{"compound": "InGaZnO4 (amorphous)", "system": "O atom (bonded to 1 In and 2 Ga; 3.86 Å from the defect) at an O vacancy holding two H (charge +2; as one H on metal and a hydroxyl; the missing O was bonded to 3 In and 1 Zn; nearest metals In at 1.8 Å, Zn at 2.0 Å, In at 2.4 Å, In at 2.6 Å and Ga at 3.5 Å)", "method": "LAK on r²SCAN geometries", "remark": "such values missed their lab check; a learned potential made the glass; includes a lasting rearrangement of the glass", "C_Q(¹⁷O) [MHz]": 4.29}